DFT results

The (11-20) surface of NaZrS2 [R-3m] (3.6 Å film) was studied in DFT-HSE06 (remark: doubtful: it includes the strain energy of another functional's geometry), where its γ_surf equals 0.66 J/m2.
The (10-10) surface of YScPt [P-62m] (6.1 Å film) was studied in DFT-PBEsol, where its γ_surf equals 1.39 J/m2.
A (100)-oriented surface of Ga3 V5 [I4̄m2] (d_slab = 7.3 Å) was studied in r2SCAN+SOC (remark: doubtful: it includes the strain energy of another functional's geometry), where its γ_surf equals 2.35 J/m2.
Within MACE-MPA-0 (machine-learned potential), the (001) surface of MgZrSn [P4/nmm] (7.8 Å film) is found to have a γ_surf of 1.05 J/m2.
Within BEEF-vdW, a (112̄0)-oriented surface of Ga2 Mg1 Pt2 Zn2 [R3̄m] (d_slab = 10.8 Å) (remark: doubtful: it includes the strain energy of another functional's geometry) is found to have a γ_surf of 0.97 J/m2.
Within optPBE-vdW, a (110)-oriented surface of Mn1 Ti4 Zr1 [C2/m] (d_slab = 7.8 Å) (remark: doubtful: it includes the strain energy of another functional's geometry) is found to have a γ_surf of 1.70 J/m2.
A (110)-oriented surface of Pt4 Ru1 W5 [P4/mmm] (d_slab = 7.7 Å) was studied in DFT-r2SCAN, where its γ_surf equals 2.94 J/m2.
A (110)-oriented surface of B2 LaAg (d_slab = 13.3 Å) was studied in r2SCAN+SOC, where its γ_surf equals 0.82 J/m2.
A (110)-oriented surface of Al5 Co4 Nb1 [P4/mmm] (d_slab = 4.0 Å) was studied in DFT-HSE06 (remark: doubtful: it includes the strain energy of another functional's geometry), where its γ_surf equals 2.38 J/m2.
A (0001)-oriented surface of magnesium boron nitride [P6₃/m] (d_slab = 4.5 Å) was studied in DFT-HSE06, where its γ_surf equals 0.71 J/m2.
Within PET-OMat-S (machine-learned potential), a (110)-oriented surface of Al1 Co1 Li1 Ta1 [F4̄3m] (d_slab = 16.6 Å) is found to have a γ_surf of 1.95 J/m2.
A (010)-oriented surface of Bi1 Br1 Ca1 S2 [C2/m] (d_slab = 8.0 Å) was studied in DFT-PBEsol, where its γ_surf equals 0.45 J/m2.
Within SCAN+rVV10, a (110)-oriented surface of inverse Heusler Mn₂CoSb (d_slab = 8.3 Å) (remark: doubtful: it includes the strain energy of another functional's geometry) is found to have a γ_surf of 1.38 J/m2.
Within DFT-PBEsol, the (11-20) surface of AgTlO2 [R-3m] (6.9 Å film) is found to have a γ_surf of 0.56 J/m2.
A (101̄0)-oriented surface of magnesium silicide [P6̄2m] (d_slab = 18.2 Å) was studied in rev-vdW-DF2 (remark: doubtful: it includes the strain energy of another functional's geometry), where its γ_surf equals 0.99 J/m2.
A (100)-oriented surface of Sc1 Si1 Y1 [I4/mmm] (d_slab = 6.3 Å) was studied in DFT-r2SCAN, where its γ_surf equals 1.44 J/m2.
A (001)-oriented surface of La2 O6 Sn1 Sr1 [P2₁/c] (d_slab = 12.0 Å) was studied in MACE-MPA-0 (machine-learned potential), where its γ_surf equals 0.77 J/m2.
Within DFT-r2SCAN, a (112̄0)-oriented surface of Be2 Zr1 [P6/mmm] (d_slab = 9.5 Å) is found to have a γ_surf of 2.54 J/m2.
The (010) surface of Ag2AlTe3 [Cc] (13.3 Å film) was studied in DFT-HSE06 (remark: doubtful: it includes the strain energy of another functional's geometry), where its γ_surf equals 0.35 J/m2.
Within r2SCAN+SOC, a (100)-oriented surface of Cs1 Nb1 Te4 Tl2 [I4̄2m] (d_slab = 12.3 Å) (remark: doubtful: it includes the strain energy of another functional's geometry) is found to have a γ_surf of 0.16 J/m2.
A (100)-oriented surface of Hf2 In1 Rh2 [P4/mbm] (d_slab = 3.8 Å) was studied in N12 (remark: doubtful: it includes the strain energy of another functional's geometry), where its γ_surf equals 1.94 J/m2.
Within DFT-r2SCAN, a (101)-oriented surface of B2 W3 [P4/mbm] (d_slab = 7.0 Å) is found to have a γ_surf of 3.48 J/m2.
Within DFT-r2SCAN, a (100)-oriented surface of La1 Pd1 Sb2 [P4/nmm] (d_slab = 6.7 Å) (remark: doubtful: it includes the strain energy of another functional's geometry) is found to have a γ_surf of 0.87 J/m2.
A (001)-oriented surface of Ca2 O5 W1 [C2] (d_slab = 16.1 Å) was studied in BLYP (remark: doubtful: it includes the strain energy of another functional's geometry), where its γ_surf equals 0.61 J/m2.
A (010)-oriented surface of Ge1 Si5 V1 W2 [Fmm2] (d_slab = 20.4 Å) was studied in SG4 (remark: doubtful: it includes the strain energy of another functional's geometry), where its γ_surf equals 2.73 J/m2.
The (110) surface of MgZrPdCu [F-43m] (13.6 Å film) was studied in EAM (force field), where its γ_surf equals 1.38 J/m2.
Within DFT (LDA), a (001)-oriented surface of cerium monoxide [Fm3̄m] (d_slab = 7.4 Å) (remark: doubtful: it includes the strain energy of another functional's geometry) is found to have a γ_surf of 1.45 J/m2.
Within DFT-r2SCAN, the (010) surface of Co2Ni3As2 [Ibam] (11.0 Å film) is found to have a γ_surf of 1.57 J/m2.
Within vdW-DF3-opt2, a (101̄0)-oriented surface of F6 Pb1 Zn1 [R3̄] (d_slab = 4.6 Å) (remark: doubtful: it includes the strain energy of another functional's geometry) is found to have a γ_surf of 0.58 J/m2.
Within DFT-PBEsol, a (100)-oriented surface of germanium disulfide [Fdd2] (d_slab = 9.2 Å) is found to have a γ_surf of 0.41 J/m2.
Within DFT-HSE06, a (110)-oriented surface of L21 ScAu₂Al (d_slab = 9.2 Å) (remark: doubtful: it includes the strain energy of another functional's geometry) is found to have a γ_surf of 1.20 J/m2.
Within r2SCAN+SOC, the (11-20) surface of AuIn2SnBi [P3m1] (9.0 Å film) (remark: doubtful: it includes the strain energy of another functional's geometry) is found to have a γ_surf of 0.52 J/m2.